(10-11)-oriented Ir2RuSi2 surface in P-3m1, d_slab = 11.4 Å; WC (remark: doubtful: it includes the strain energy of another functional's geometry); γ_surf 2.29 J m⁻²
(1 0 0)-oriented AuPd2Zr surface in I4/mmm, d_slab = 6.0 Å; SCAN+rVV10 (remark: doubtful: it includes the strain energy of another functional's geometry); γ_surf 2.26 J m⁻²
(1 1 0)-oriented AuNiSb surface in F-43m, d_slab = 10.6 Å; r²SCAN; γ_surf 0.94 J m⁻²
(1 1 0)-oriented AlIrNiZr surface in F-43m, d_slab = 8.8 Å; LDA (remark: doubtful: it includes the strain energy of another functional's geometry); γ_surf 2.09 J m⁻²
(1 0 0)-oriented CoNi4Pt4 surface in I4/mmm, d_slab = 7.9 Å; HSE06 (remark: doubtful: it includes the strain energy of another functional's geometry); γ_surf 1.88 J m⁻²
Ti4SiC2S in P-6m2, (11-20) surface, 6.2 Å film; LDA (remark: doubtful: it includes the strain energy of another functional's geometry); γ_surf 2.71 J m⁻²
(0 1 0)-oriented CaIn2Ni2 surface in C2/m, d_slab = 11.9 Å; HSE06 (remark: doubtful: it includes the strain energy of another functional's geometry); γ_surf 1.01 J m⁻²
(1 0 1)-oriented Mo4Sc3 surface in I4/mmm, d_slab = 9.4 Å; HSE06 (remark: doubtful: it includes the strain energy of another functional's geometry); γ_surf 2.18 J m⁻²
(1 0 0)-oriented Ba2HIO surface in C2/m, d_slab = 12.2 Å; MACE-MPA-0 (machine-learned potential); γ_surf 0.30 J m⁻²
(1 0 1)-oriented Ga4Mn5Zn surface in P4/mmm, d_slab = 7.9 Å; PBEsol; γ_surf 1.98 J m⁻²
(1 0 0)-oriented MoTi surface in Pmmn, d_slab = 11.1 Å; HISS (remark: doubtful: it includes the strain energy of another functional's geometry); γ_surf 2.64 J m⁻²
(1 1 0)-oriented Au2CuPd2 surface in C2/m, d_slab = 3.5 Å; EAM (force field); γ_surf 1.67 J m⁻²
(1 0 0)-oriented AgCuSr surface in I-4m2, d_slab = 6.4 Å; HSE06 (remark: doubtful: it includes the strain energy of another functional's geometry); γ_surf 0.71 J m⁻²
(0 0 1)-oriented BiO6Pb2Ru surface in P21/c, d_slab = 16.6 Å; r2SCAN+rVV10 (remark: not the ground state; doubtful: it includes the strain energy of another functional's geometry); γ_surf 0.71 J m⁻²
(1 0 0)-oriented Ba2I2MgS2 surface in I4/mmm, d_slab = 12.4 Å; TM (remark: doubtful: it includes the strain energy of another functional's geometry); γ_surf 0.53 J m⁻²
(1 0 0)-oriented orthorhombic LaS2 surface, d_slab = 12.1 Å; LDA (remark: doubtful: it includes the strain energy of another functional's geometry); γ_surf 1.18 J m⁻²
(10-11)-oriented Cu2Nb surface in P6/mmm, d_slab = 10.5 Å; r²SCAN; γ_surf 2.18 J m⁻²
(10-11)-oriented CCr2Pd2 surface in R-3m, d_slab = 4.8 Å; HSE06 (remark: doubtful: it includes the strain energy of another functional's geometry); γ_surf 0.60 J m⁻²
(1 0 0)-oriented Ge2Hf2Pd surface in P4/mbm, d_slab = 13.1 Å; mBEEF (remark: doubtful: it includes the strain energy of another functional's geometry); γ_surf 1.87 J m⁻²
Ta2WB2 in P4/mbm, (100) surface, 12.1 Å film; AM05 (remark: doubtful: it includes the strain energy of another functional's geometry); γ_surf 4.21 J m⁻²
(1 0 0)-oriented AsTiV surface in P4/nmm, d_slab = 7.1 Å; PBEsol; γ_surf 2.21 J m⁻²
(1 1 0)-oriented PoSn surface in F-43m, d_slab = 10.2 Å; r²SCAN (remark: doubtful: the cells may differ in a second way, such as a distortion that only some of them made, so their differences needn't come from the stated change); γ_surf 0.04 J m⁻²
Nb4Pt in C2/m, (110) surface, 13.0 Å film; PBEsol; γ_surf 2.54 J m⁻²
Zr4AgZn in P4/mmm, (110) surface, 9.2 Å film; PBEsol; γ_surf 1.81 J m⁻²